Calculated properties

orthorhombic BaZn3Al2 in #63 was studied in r2SCAN meta-GGA, where its D_calc equals 5.23 g cm⁻³, its energy relative to competing phases equals 23 meV/atom, its cohesive energy per atom equals 2.52 eV atom⁻¹ and its density of states at the Fermi level equals 0.28 per eV per atom.

triclinic Ag2BeSiSe2S2 in #1 was studied in r²SCAN+rVV10, where its bulk modulus B0 equals 70 GPa.

ScRe4Ge2 in P42/mnm was studied in r2SCAN meta-GGA, where its D_calc equals 13.83 g cm⁻³, its cohesive energy per atom equals 6.12 eV atom⁻¹ and its density of states at the Fermi level equals 0.461 per eV per atom.

monoclinic Pd5Pb in #12 was studied in r2SCAN meta-GGA, where its E_form equals -0.2 eV atom⁻¹.

As measured, ZnSnP2 (I-42d) has a band gap of 1.45 eV (298 K). Within HSE06 hybrid DFT, tetragonal ZnSnP2 in #112 is found to have a calculated bandgap energy of 1.3 eV.

orthorhombic Tl2TiO5 in #62 was studied in HSE06 hybrid DFT, where its E_form equals -1.5 eV atom⁻¹.

CaZnAsN3 in Cc was studied in HSE06 hybrid DFT, where its calculated direct gap Eg^dir equals 3.77 eV, its calculated band gap with SOC equals 3.62 eV, its D_calc equals 4.70 g cm⁻³ and its energy relative to competing phases equals 141 meV/atom.

LuAlO3 in P63/mmc was studied in r2SCAN meta-GGA, where its V/N equals 11 Å³ per atom.